formula, space group, system, method, result, expt.
Mo3Co3Ru, R3m, at 8 GPa, GGA-PBEsol, a-axis lattice constant 2.615 angstrom; c-axis length 44.79 angstrom; density 10.63 g cm⁻³; avg. NN distance r_NN 2.556 angstrom; mean distance between the ruthenium site and the 12 closest atoms 2.571 angstrom, -
2H-niobium(IV) selenide, -, +4.5% axial strain in the [1-100] direction, r²SCAN+D3(BJ), a-axis lattice constant 3.566 angstrom; c-axis length 12.79 angstrom; density 6.089 g cm⁻³; avg. NN distance r_NN 2.601 angstrom; minimum first-shell distance around Se 2.601 angstrom; distance from Se to its farthest first-shell neighbor 2.635 angstrom, "unstrained NbSe2 (2H (C27), P63/mmc): a = 3.44 Å; unstrained NbSe2 (P63/mmc): density = 6.3 g/cm³"